First-principles data

At the DFT (PBEsol) level, the cation-first Al4AsSb3-on-GaIn3As4 heterojunction at a strain of +0% shows a magnitude of the barrier-layer strain εb of 0.944 %. According to DFT (PBEsol), Al3InAs4 on SiGe6Sn at −0.8% strain, cation first has a magnitude of the barrier-layer strain εb of 1.23 %. At the DFT (PBEsol) level, the germanium-on-Ga3InAs4 stack (cation-first sequence, Ga3InAs4 strain: −1%) shows a magnitude of the barrier-layer strain εb of 0.601 %. At the DFT (PBEsol) level, the cation-first AlGaAs2-on-GaAs heterojunction at a strain of −1% shows a magnitude of the barrier-layer strain εb of 1.13 %. According to DFT (PBEsol), the cation-first GaIn3As2Sb2-on-InAs heterojunction at a strain of +0% has a magnitude of the barrier-layer strain εb of 1.80 %. At the DFT (PBEsol) level, the anion-first Ga3InPAs3-on-AlGa3As2Sb2 heterojunction at a strain of −1% shows a magnitude of the barrier-layer strain εb of 2.15 %. At the DFT (PBEsol) level, the anion-first In4PAs3-on-AlGaSb2 heterojunction at a strain of −1% shows a magnitude of the barrier-layer strain εb of 0.645 %. According to DFT (PBEsol), the Ge homojunction with As–Ga pairs under +2.1% strain has a magnitude of the barrier-layer strain εb of 2.10 %. According to DFT (PBEsol), AlP on SiGe3 at −0.76% strain, cation first, with Sb–Zn pairs has a magnitude of the barrier-layer strain εb of 1.87 %. At the DFT (PBEsol) level, the cation-first ZnTe-on-GaInAsSb heterojunction at a strain of +0.25% shows a magnitude of the barrier-layer strain εb of 0.721 %. According to DFT (PBEsol), ZnTe on Ga3InSb4 at +0.25% strain, cation first has a magnitude of the barrier-layer strain εb of 2.69 %. At the DFT (PBEsol) level, AlInAs2/InAs (ε = +0%, cation-first stacking, Ge–Ge pairs) shows a magnitude of the barrier-layer strain εb of 3.50 %. At the DFT (PBEsol) level, InP on InAs at −2% strain, cation first shows a magnitude of the barrier-layer strain εb of 1.48 %. At the DFT (PBEsol) level, MgZn3Se3Te on −0.3%-strained In2PAs (cation first, with As–Zn pairs) shows a magnitude of the barrier-layer strain εb of 2.46 %. According to DFT (PBEsol), the anion-first MgCdSeTe-on-In2AsSb heterojunction at a strain of +0% has a magnitude of the barrier-layer strain εb of 1.06 %. According to DFT (PBEsol), the cation-first InP-on-Ga3InAs4 heterojunction at a strain of +2.5% has a magnitude of the barrier-layer strain εb of 0.560 %.